Calculated properties

[TASK] a regular Si-Si bond with added H near the interface of SiO2 on Si0.75Ge0.25(001) strained to Si, 1.6 Å into the Si0.75Ge0.25 from interface 1 (remark: one site in one model; a metastable level in HSE06; its depth differs with its charge; the same calculation in HSE06 missed its lab check): transition level above valence band of Si0.75Ge0.25 (+1/0) = 0.62 eV, transition level above valence band of Si0.75Ge0.25 (0/-1) = 0.25 eV